Within optB86b-vdW, the (110) surface of RuIrO4 in I41md (11.2 Å film) is found to have a density of states within about 0.2 eV of the Fermi level of 0.673 states/eV per atom. The (11-20) surface of Zr2NbCN2 in P-3m1, No. 164 (9.6 Å film) was studied in r2SCAN, where its density of states within about 0.2 eV of the Fermi level equals 0.320 states/eV per atom. The (100) surface of LaPdSn2 intermetallic in Cmcm, No. 63 (6.7 Å film) was studied in HISS, where its density of states within about 0.2 eV of the Fermi level equals 0.613 states/eV per atom. Within rMGGAC, a sheet of AsP in P2/m (3 layers) is found to have a density of states within about 0.2 eV of the Fermi level of 0.108 states/eV per atom. Within r2SCAN, the (11-20) surface of ordered SrZnGe0.5Sn0.5 in P-6m2, No. 187 (6.7 Å film) is found to have a density of states within about 0.2 eV of the Fermi level of 0.416 states/eV per atom. The (001) surface of CoNi2 intermetallic in I4_1/amd, No. 141 (5.2 Å film) was studied in r2SCAN (remark: doubtful: the k-mesh, or the interpolation on it, may be too coarse), where its density of states within about 0.2 eV of the Fermi level equals 1.074 states/eV per atom. Within r2SCAN, the (100) surface of MoPt4 intermetallic in I4/m, No. 87 (6.2 Å film) is found to have a density of states within about 0.2 eV of the Fermi level of 1.025 states/eV per atom. Within WC, Rh4Ni intermetallic in R-3m, No. 166 is found to have a density of states within about 0.2 eV of the Fermi level of 1.448 states/eV per atom, a spin polarisation near the Fermi level of -13.13 % and a largest spin moment on one atom of 0.545 μB. Within HSE06, the (110) surface of AuNiSb in F-43m (10.6 Å film) (remark: doubtful) is found to have a density of states within about 0.2 eV of the Fermi level of 0.456 states/eV per atom. The (110) surface of Mg4MnPd5 intermetallic in P4/mmm, No. 123 (8.5 Å film) was studied in r2SCAN+rVV10 (remark: not the ground state; doubtful), where its density of states within about 0.2 eV of the Fermi level equals 0.370 states/eV per atom. Within r2SCAN, the (10-10) surface of ScRh4Ga3 intermetallic in R-3m, No. 166 (6.2 Å film) is found to have a density of states within about 0.2 eV of the Fermi level of 0.468 states/eV per atom. The (010) surface of Ag2AsS3 in Imm2, No. 44 (5.7 Å film) was studied in r2SCAN, where its density of states within about 0.2 eV of the Fermi level equals 0.171 states/eV per atom. Within HSE06, the (110) surface of Nb4Mo in I4/m (15.4 Å film) is found to have a density of states within about 0.2 eV of the Fermi level of 0.857 states/eV per atom. The (001) surface of FeCo5Ga6 intermetallic in Immm, No. 71 (18.1 Å film) was studied in HSE06, where its density of states within about 0.2 eV of the Fermi level equals 0.242 states/eV per atom. The (100) surface of RuCo4Ni2 in I4mm (5.0 Å film) was studied in r2SCAN (remark: doubtful: the cells may differ in a second way, such as a distortion that only some of them made, so their differences needn't come from the stated change), where its density of states within about 0.2 eV of the Fermi level equals 0.881 states/eV per atom, its spin polarisation near the Fermi level equals -56.92 % and its largest spin moment on one atom equals 2.099 μB. Within r2SCAN, Hf2RuRh intermetallic in P4/mmm, No. 123 is found to have a density of states within about 0.2 eV of the Fermi level of 0.616 states/eV per atom and a mean Fermi velocity of 4.485 10⁵ m/s.